Calculated properties

Q: What does G₀W₀@r2SCAN give for Sr2Ti3O8 in C2/m (start: r²SCAN, carriers: electrons)?
A: The G0W0 electron effective mass along the lightest direction is 0.49 m0, the G0W0 electron effective mass along the heaviest direction is 2.26 m0, the assured G0W0 electron DOS effective mass is 1.36 m0, the n-type Fermi surface complexity factor Nv*K* from G0W0 is 3 and the assured electron complexity factor (G0W0) is 2.5.

Q: What does G₀W₀@r2SCAN give for Cu2InGaTe4 in I-4 (start: r²SCAN, carriers: electrons)?
A: The G0W0 electron effective mass along the lightest direction is 0.07 m0, the G0W0 electron effective mass along the heaviest direction is 0.08 m0, the assured G0W0 electron DOS effective mass is 0.07 m0, the n-type Fermi surface complexity factor Nv*K* from G0W0 is 0.9 and the assured electron complexity factor (G0W0) is 0.9.

Q: What does G₀W₀@r2SCAN give for RbSnS3 in P-1 (start: r²SCAN, carriers: electrons)?
A: The G0W0 electron effective mass along the lightest direction is 0.37 m0, the G0W0 electron effective mass along the heaviest direction is 1.85 m0, the assured G0W0 electron DOS effective mass is 0.88 m0, the n-type Fermi surface complexity factor Nv*K* from G0W0 is 1.3 and the assured electron complexity factor (G0W0) is 1.3.

Task: estimate the G₀W₀@r2SCAN result for ScInTe3 in Cmc21 (start: r²SCAN, carriers: electrons).
Answer: G0W0 electron effective mass along the lightest direction 0.20 m0, assured G0W0 electron DOS effective mass 2.12 m0, n-type Fermi surface complexity factor Nv*K* from G0W0 9.4 and assured electron complexity factor (G0W0) 9.4

Task: estimate the G₀W₀@r2SCAN result for Na2ZnPtO4 in P2/c (start: r²SCAN, carriers: electrons).
Answer: G0W0 electron effective mass along the lightest direction 0.75 m0, G0W0 electron effective mass along the heaviest direction 5.62 m0, assured G0W0 electron DOS effective mass 2.37 m0, n-type Fermi surface complexity factor Nv*K* from G0W0 2.7 and assured electron complexity factor (G0W0) 2.6

Task: estimate the G₀W₀@r2SCAN result for BaY2O4 in Pnma (start: r²SCAN, carriers: electrons).
Answer: G0W0 electron effective mass along the lightest direction 0.38 m0, G0W0 electron effective mass along the heaviest direction 1.14 m0, assured G0W0 electron DOS effective mass 0.71 m0, n-type Fermi surface complexity factor Nv*K* from G0W0 1.2 and assured electron complexity factor (G0W0) 1.2